Simulation summary

| crystal | symmetry | theory | remark | ΔE_f [eV atom⁻¹] |
|---|---|---|---|---|
| Pt2ZrSc3 | P4/mmm, no. 123 | AM05 | doubtful: it includes the strain energy of another functional's geometry | -0.78 |
| BiScBa2O6 | Fm-3m, no. 225 | TPSS | - | -2.50 |